First-principles data

## MgMoSe4 [C2/c], -1.5% biaxial strain in the (010) plane
r2SCAN+rVV10 results
maximum first-shell Mo–neighbour separation r_max: 2.801 Å
perpendicular strain ε⊥ along the (010) normal: 1.791 %

## MoCo2 [Cmcm], at 15 GPa
r²SCAN results
maximum first-shell Mo–neighbour separation r_max: 2.554 Å
volumetric change: -4.699 %

## intermetallic TaWMo4 [Cmmm]
r²SCAN results
maximum first-shell Mo–neighbour separation r_max: 2.762 Å

## intermetallic ScMo5 [C2/m], (001) in-plane biaxial strain of +1.5%
r²SCAN results
maximum first-shell Mo–neighbour separation r_max: 3.386 Å
perpendicular strain ε⊥ along the (001) normal: -1.090 %

## Ta10MoW [C2/m], -1.5% biaxial strain in the (001) plane
r²SCAN results
maximum first-shell Mo–neighbour separation r_max: 2.844 Å
perpendicular strain ε⊥ along the (001) normal: 1.707 %

## Mo2TiSi3 [Amm2], -0.75% uniaxial strain along [010]
r²SCAN results
maximum first-shell Mo–neighbour separation r_max: 3.215 Å
⟨ε⊥⟩: 0.166 %

## TiTa4Mo [C2/m], -0.75% uniaxial strain along [100]
r²SCAN results
maximum first-shell Mo–neighbour separation r_max: 2.819 Å
⟨ε⊥⟩: 0.280 %

## β-HfMo2O8 [C2/c], +1.5% uniaxial strain along [100]
HSE06 results
maximum first-shell Mo–neighbour separation r_max: 2.037 Å
⟨ε⊥⟩: -0.716 %

## intermetallic MoPt2 [Immm], (100) in-plane biaxial strain of +1.6%
r²SCAN results
maximum first-shell Mo–neighbour separation r_max: 2.845 Å
perpendicular strain ε⊥ along the (100) normal: -1.069 %

## intermetallic Ta7Mo [Cmmm]
r²SCAN results
maximum first-shell Mo–neighbour separation r_max: 2.791 Å

## BiMoN3 [Cmcm], -1% biaxial strain in the (001) plane
HSE06 results
maximum first-shell Mo–neighbour separation r_max: 1.939 Å
perpendicular strain ε⊥ along the (001) normal: 0.474 %

## MoPt [Pmma], +0.5% uniaxial strain along [001]
r²SCAN results
maximum first-shell Mo–neighbour separation r_max: 2.843 Å
⟨ε⊥⟩: -0.119 %

## ordered Mo0.25W0.75 [Immm], (010) in-plane biaxial strain of -1%
r²SCAN results
maximum first-shell Mo–neighbour separation r_max: 2.746 Å
perpendicular strain ε⊥ along the (010) normal: 0.782 %